N in place of O at the 180° domain wall on (100) in polar orthorhombic (Pca21) Hf0.5Zr0.5O2 (with the tetragonal pattern reversed and the polar layers in register, cations ordered in planes that alternate along c, charge -1, defect at (0.25, 0.75, 0.25) of the non-polar parent's cell, 3-fold O site, one defect per 51 Å² of wall) was studied in r2SCAN+rVV10, where its shortest bond length of N at its most favourable position at the domain wall equals 2.01 Å, its q_Bader(N) at the most stable domain-wall site equals -1.70 e, its shortest bond distance around N in the more stable domain equals 2.01 Å and its q_Bader(N) in the preferred domain equals -1.69 e.